We ran r²SCAN+rVV10 on NiVSe2 (P21/c, No. 14) and found that its average net Bader charge per Ni atom is 0.04 e, its average net Bader charge per V atom is 1.26 e and its average net Bader charge per Se atom is -0.65 e.